α-Al2O3 in R-3c, C on Al's site next to La on Al's site, charge -2, C1 symmetry, local vibrational mode: the 2nd highest of 2, mainly a stretch of O-C by r²SCAN (remark: its lab check passed, but had no case like this) -> isotope shift of the harmonic wavenumber (¹³C in place of ¹²C at the defect's C) -14.5 cm-1, isotope shift of the harmonic wavenumber (¹⁸O in place of ¹⁶O at an O 1.45 Å from the defect's C) -12.7 cm-1
GaN, Li(Ga)-Mn(Ga), charge -1, Cs symmetry, local vibrational mode: the 7th highest of 7, in a phonon gap by r²SCAN (remark: its lab check passed, but had no case like this) -> isotope shift of the harmonic wavenumber (⁶Li in place of ⁷Li at the defect's Li) 25.9 cm-1